Calculated properties

1. α-quartz SiO2(10-10) with 7.6 vicinal silanols per nm², reaction O-H* + AlMe3 → O-AlMe2* + CH4 (first ligand exchange), 1.31 nm² cell: r²SCAN+rVV10 Bader net atomic charge on the reacting H atom, transition state 0.47 e, Bader net atomic charge on the reacting Al atom, transition state 2.43 e, Bader net atomic charge on the reacting C atom, transition state -0.66 e
2. MgO (Fm-3m), B on Mg's site next to a vacancy of O, charge +2, spin 1/2, about Cs symmetry: DD-PBE0 on HSE06 geometries total spin-up minus spin-down population of the B atoms 0.02 electrons, total spin-up minus spin-down population of the Mg atoms 0.74 electrons, total spin-up minus spin-down population of the O atoms 0.24 electrons
3. sublimation Zn4(C4H10NO)4(Me)4(s) → Zn4(C4H10NO)4(Me)4(g) (C4H10NO has SMILES CCN([O-])CC), molecular crystal, space group P21/c, 4 formula units per primitive cell: r²SCAN+rVV10//rev-vdW-DF2 (remark: the same calculation in rev-vdW-DF2 missed its lab check on differences between like compounds) electronic energy change on sublimation (no vibrational terms) 167.5 kJ/mol, enthalpy of sublimation at 298 K, estimated as the static sublimation energy minus 2RT 162.5 kJ/mol
4. bixbyite indium oxide (#206), complex of silicon replacing indium and an indium vacancy (Si_In–V_In), charge -2, C1 symmetry: PBEsol at r²SCAN's lattice average Si–O bond length over 4 bonds to the defect Si 1.685 Å
5. aqueous conversion of [TiO(C3H3O4)(H2O)3]⁺ (distorted octahedral, singlet, ligand bound by 2 carboxyl O, protonated at carboxyl O) to [Ti(C3H3O4)(OH)2(H2O)3]⁺ (octahedral, singlet, ligand bound by 1 carboxyl O, protonated at carboxyl O), balanced by liquid water; ligand, in any protonation state: malonate: ωB97M-V/SMD//B3LYP-D4 with no outer waters (remark: not checked against measurements) standard Gibbs energy change (ΔG°, 25 °C) 6.7 kJ/mol
6. F⁻-induced Si–Si bond scission in the silicon model cluster Si(SiH3)F2–SiH3 in water, 1 further explicit water, etchant at 1 mol/L, associative path: PBE0-D3(BJ)/SMD//B3LYP-D4 (remark: this method missed its lab check; no saddle was found, so a constrained structure stands in for it; in ωB97M-V/SMD it lies below a neighboring minimum, so is no barrier from that side; with so few waters the separated reactants lie too high, so the etchant seems too reactive) first transition-state free energy referenced to the reactants at infinite separation (silicon–fluorine bond formation, 25 °C) 29.2 kJ/mol, Gibbs energy change from the separated reactants to transition state 2 (Si–Si bond scission) at 25 °C 11.5 kJ/mol
7. In solute at the bcc Mo Σ5 (001) twist grain boundary, one solute atom per 0.99 nm²: RPBE (remark: only its sign in r2SCAN was checked against measurements) Rice-Wang embrittlement energy per solute atom, signed negative for embrittlers and positive for cohesion enhancers, solute at its lowest-energy site on either fracture surface -1.96 eV
8. thermal ALD of Ni on Ni(111) from Ni(dmap)2, then chd, doses: 10 Pa for 2 s then 100 Pa for 10 s, with 5 s purges, chd: 1,3-cyclohexadiene, dmap: 1-dimethylamino-2-propoxide: a mean-field microkinetic model on rev-vdW-DF2 (worse than guessing on published processes) (remark: this model missed its lab check; may miss an oxide, with no Hubbard U; the model has no sink for the precursor's carbon, so any that stays limits growth; no growth of Ni, with solid C favoured; that may be false, as this functional puts deposition too far uphill) net growth per cycle (GPC) of Ni at 100 °C 0.012 atoms/nm²
9. Al2O3 on cation-terminated In0.5Ga0.5As(001), Ga dangling bond (backed by two As and one O) with added OH (charge 0; 0.2 Å into the amorphous Al2O3 from the interface; nearest its centre are O at 0.6 Å, H at 1.0 Å and Ga at 1.4 Å) in a stack: PBEsol on HSE06 geometries (remark: atoms' shifts narrowly missed their lab check; one small model of the interface; the alloy is an ordered stand-in) initial-state O 1s XPS shift produced by the defect at a single atomic site 4.0 Å from its center 0.01 eV, initial-state In 3d XPS shift produced by the defect at a single atomic site 4.0 Å from its center 0.01 eV, defect-induced O 1s XPS binding energy shift in the initial-state approximation, averaged over 2 atoms located 4.1 Å from the center of the defect 0.01 eV, initial-state Al 2p XPS shift produced by the defect at a single atomic site 4.2 Å from its center 0.03 eV, initial-state Al 2p XPS shift produced by the defect at a single atomic site 4.3 Å from its center 0.06 eV, initial-state In 3d XPS shift produced by the defect at a single atomic site 4.8 Å from its center 0.04 eV
10. MoP(PF3)2* → MoP(PF3)* + PF3* on the Mo/N-terminated β-Mo2N(001) surface: optB88-vdW//rev-vdW-DF2 (remark: this method puts whole depositions too far uphill) ΔrE for separately adsorbed species -0.03 eV
11. vitreous ZnSnO3, reaction Zn-O + H2O → Zn-OH + H-O of one molecule with one Zn-O bond, at one 2.01 Å bond picked for a low transition state, with the attacked Zn bonded to 4 O, and the leaving O to 2 Sn and 1 Zn at angles of 98° and 132° to the bond: r²SCAN+rVV10 (remark: this method missed its lab check on reaction energies; a learned potential made the glass; other bonds change too; the search is unsure in glasses with a metal; includes a lasting rearrangement of the glass) reaction energy ΔE referenced to the isolated molecule and the bare glass, negative if favorable -0.29 eV
12. non-crystalline In–Ga–Zn oxide with [In]:[Ga]:[Zn] = 3:2:1, O atom (bonded to 1 In, 1 Ga and 1 Zn; 2.86 Å from the defect) at an O vacancy (charge +2; the missing O was bonded to 2 In, 1 Ga and 1 Zn; nearest metals In at 2.4 Å, In at 2.5 Å, Ga at 2.6 Å, Zn at 2.9 Å and Zn at 3.0 Å): HSE06 on r²SCAN geometries (remark: such values missed their lab check; a learned potential made the glass) ¹⁷O quadrupole coupling constant (C_Q) 5.29 MHz